Computed values

| Compound | Case | Method | Remark | log10(reaction probability per collision from the gas) at 300 °C, site blocking by the layer ignored |
|---|---|---|---|---|
| the reaction MoCp(CO)2(NO)* → Mo(cyclo[CCHCHCHCH])(CO)2(NO)* + H* on Mo(110) precovered with 6.8 O per nm² | 1.75 nm² cell | harmonic transition-state theory on rev-vdW-DF2 | this method missed its lab check on clean surfaces' barriers; the barrier may be too high, as the path starts above the reactants' lowest state; may be too fast, as any rise to the separated fragments isn't counted | 0.0 |
| reaction Ir(C2H4)2(Cp)* → Ir(C2H4)2* + (Cp)* on Ir(111) precovered with 1.9 (Cp) per nm² | 1.61 nm² cell | harmonic transition-state theory on optB88-vdW//rev-vdW-DF2 | the same calculation in rev-vdW-DF2 missed its lab check on clean surfaces' barriers; the layer has a lower arrangement that the search missed; the path may rise further; any barrier to entering the layer is left out; only an estimate, as no saddle converged; may be too fast, as any rise to the separated fragments isn't counted | -2.7 |
| reaction Ru(PhEt)(chd)* → Ru(PhEt)* + chd* on Ru(10-15) precovered with 5.9 CO per nm² | 1.69 nm² cell, PhEt: ethylbenzene, chd: 1,3-cyclohexadiene | harmonic transition-state theory on optB88-vdW//rev-vdW-DF2 | the same calculation in rev-vdW-DF2 missed its lab check on clean surfaces' barriers; the barrier may be far too high, as the path may not begin at the reactant's lowest pose; the barrier may be far too high, as the top wasn't joined to the reactant; no saddle, as the path falls straight to the products; may be too fast, as any rise to the separated fragments isn't counted | 0.0 |
| reaction Rh(C2H4)2(Cp)* → Rh(cyclo[CCHCHCHCH])(C2H4)2* + H* on Rh(211) precovered with 7.9 O per nm² | 1.78 nm² cell | harmonic transition-state theory on r2SCAN+rVV10//rev-vdW-DF2 | the same calculation in rev-vdW-DF2 missed its lab check on clean surfaces' barriers; the barrier may be too high, as the path starts above the reactants' lowest state; the slab's lower magnetic state isn't used; may be too fast, as any rise to the separated fragments isn't counted | -0.5 |